With DFT-r2SCAN, we obtain for Y5ZrAs6 [C2/m] a R at λ = 450 nm of 38 %, a R at λ = 550 nm of 39 %, a R at λ = 633 nm of 38 % and a R at λ = 650 nm of 38 %.
Calculations on Rb₂NaCoF₆ [Immm, #71] with DFT-HSE06 yield a computed band gap of 4.09 eV.
With r2SCAN shifted to the HSE06 gap, we obtain for In2(CN2)3 [R-3c] an index of refraction at 589 nm for light polarized perpendicular to the c-axis of 1.76 and a refractive index for 589 nm light polarised parallel to the c-axis of 2.48.
With DFT-r2SCAN, we obtain for La6ReO12 [R-3] a NN Re–O separation of 1.95 Å and a NN La–O separation of 2.33 Å.
With r2SCAN+rVV10, we obtain for C₆H₁₆Br₄N₂Pb [P2₁/c, #14] a B/G of 3.86, a compressional wave velocity of 2.62 km s⁻¹, a transverse wave speed cT of 1.15 km s⁻¹, a vm of 1.30 km s⁻¹, a Debye temp. of 164 K and a minimum lattice thermal conductivity of 0.49 W/m·K.
Calculations on Rb₃NaAg₂Bi₂ [Pm, #6] with r2SCAN+rVV10 yield a volume of 35.8 Å3/atom.
Calculations on La5Pb4 [Pnma] with DFT-r2SCAN yield a Fermi-level DOS including spin-orbit effects of 0.42 per eV per atom.
Calculations on Sc₃MoN₄ [P2/c, #13] with DFT-r2SCAN yield a formation energy from the elements of -1.78 eV atom⁻¹.
With r2SCAN+U, we obtain for Ag₃MnO₄ [C2/m, #12] a Mn magnetic moment of 2.71 Bohr magnetons.
Calculations on Sc5Zr3N8 [R-3m] with DFT-r2SCAN yield a C11 of 463 GPa, a C12 of 115 GPa, a C13 of 117 GPa, a C33 of 456 GPa, a C44 of 174 GPa and a C14 of -2.2 GPa.
Calculations on SnP₂O₇ [P2₁/c, #14] with DFT-r2SCAN yield a conduction-band effective mass of 0.70 m_e.
With DFT-r2SCAN, we obtain for Ta2Ru3Al [P4/mmm] a volume of 14.9 Å3/atom.